Compound & System & Functional & Remark & Result \\
\hline
a-InGaZnO$_4$ (cooling rate 270 K/ps) & O atom (bonded to 1 In and 3 Zn; 3.86 Å from the defect) at an O vacancy holding one H (charge +1; as H on metal; the missing O was bonded to 1 In and 3 Zn; nearest metals Zn at 1.9 Å, Zn at 1.9 Å, Zn at 2.3 Å, In at 2.4 Å and Ga at 3.6 Å) & r²SCAN & such values missed their lab check; a learned potential made the glass & quadrupole coupling C_Q of ¹⁷O 2.59 MHz; field-gradient asymmetry η 0.13 \\
In-Zn-O in the amorphous phase (In:Zn at. ratio 1:3) & O atom (bonded to 4 Zn; 3.19 Å from the defect) at interstitial H (charge -1; as a hydroxyl; nearest metals Zn at 2.2 Å, In at 2.4 Å, Zn at 2.5 Å, In at 2.6 Å and Zn at 2.6 Å) & LAK on r²SCAN geometries & such values missed their lab check; a learned potential made the glass; it may ionize in a larger cell; metals trap two of the electrons, and in HSE06 such forms are almost never as stable as charge +1; includes a lasting rearrangement of the glass & quadrupole coupling C_Q of ¹⁷O 3.64 MHz \\